Crystal  Symmetry  System  Theory  Remark  Result
IGZO  #10  zinc–silicon defect pair (ZnGa–SiGa), no cation disorder, net spin moment per supercell 1 μB in charge state +1 and 0 μB in charge state 0  HSE06  such values missed their lab check  accepting-mode phonon energy ħΩ for charge state +1, along the +1/0 configuration coordinate 24 meV; relaxation energy in charge state 0, from the equilibrium geometry of charge state +1 1.12 eV; dimensionless Huang–Rhys coupling constant S for the defect relaxing in charge state 0 from its charge +1 geometry 31; accepting-mode phonon energy ħΩ for charge state 0, along the +1/0 configuration coordinate 31 meV; PL FWHM (0 K, electron capture, initial charge +1) 0.51 eV
anatase (titania)  -  magnesium replacing titanium (MgTi), spin magnetic moments of 1 and 0 μB in charge states -1 and -2, respectively  r2SCAN  one charge is never the lowest (negative U); such values missed their lab check  accepting-mode phonon energy ħΩ for charge state -1, along the -1/-2 configuration coordinate 35 meV; relaxation energy in charge state -2, from the equilibrium geometry of charge state -1 1.25 eV; dimensionless Huang–Rhys coupling constant S for the defect relaxing in charge state -2 from its charge -1 geometry 25; accepting-mode phonon energy ħΩ for charge state -2, along the -1/-2 configuration coordinate 44 meV; PL FWHM (0 K, electron capture, initial charge -1) 0.61 eV
baddeleyite (zirconium dioxide)  -  copper replacing zirconium (CuZr), spin magnetic moments of 3 and 2 μB in charge states +2 and +1, respectively  HISS  the same atoms are lower as another defect; the spin is unsure; such values missed their lab check  accepting-mode phonon energy ħΩ for charge state +2, along the +2/+1 configuration coordinate 34 meV; relaxation energy in charge state +1, from the equilibrium geometry of charge state +2 1.47 eV; dimensionless Huang–Rhys coupling constant S for the defect relaxing in charge state +1 from its charge +2 geometry 35; accepting-mode phonon energy ħΩ for charge state +1, along the +2/+1 configuration coordinate 38 meV; PL FWHM (0 K, electron capture, initial charge +2) 0.60 eV